DFT results

- aminated monoclinic HfO2(001), with 3.8 bridging NH2 and 3.8 bridging OH per nm², surface Hf atom (bonded to 5 O, and to O of the adsorbate; 1.4 Å below the adsorbate-free surface's top heavy atom) beside reacted W(CO)6 (turned into C6H2NO6W (with NH2 from the slab, on Hf)), coverage 0.95 per nm²: r²SCAN ΔSCF on r²SCAN+rVV10 geometries (remark: its lab check passed, but had no case like this; the surface is metastable, as it has a lower form; other products may be lower; less sure for a transition metal in a compound) core-level Hf 4f7/2 binding-energy shift (relative to the substrate's own line) -0.07 eV, initial-state part of the Hf 4f7/2 shift (relative to the substrate's own line) -0.18 eV, final-state (screening) part of the Hf 4f7/2 shift (relative to the substrate's own line) 0.11 eV